DFT results

hexagonal Mg3BeGa4Mo3O16 (P63mc, no. 186) (no spin) was studied in hybrid DFT (HSE06), where its volume equals 10 Å³/atom.
ZrNb7 (P4/mmm) was studied in DFT (r2SCAN), where its volume equals 19 Å³/atom.